Calculated properties

| Compound | Space group | System | Functional | Result |
|---|---|---|---|---|
| BaYPt₂P₂ | #164 | - | DFT-PBEsol | average DOS within approximately ±0.2 eV of the Fermi level 0.268 states/eV per atom; polycrystalline shear modulus in the Voigt-Reuss-Hill approximation 43.98 GPa; Hill-averaged Young's modulus 116.1 GPa; C11 203.0 GPa; C12 115.2 GPa; C13 60.96 GPa |
| Y2IrNi | Fm-3m | (110) surface, 11.9 Å film | DFT-PBEsol | average DOS within approximately ±0.2 eV of the Fermi level 0.565 states/eV per atom |